Q: What does r²SCAN+SOC give for Cu_{Ag} in AgPt3 [P-6m2] (sublattice concentration 1/9) (remark: doubtful: it includes the strain energy of another functional's geometry)?
A: The substitution energy is -0.09 eV.

Task: estimate the PBEsol result for W_{In} in φ-In2Ag (sublattice concentration 1/16).
Answer: substitution energy 3.45 eV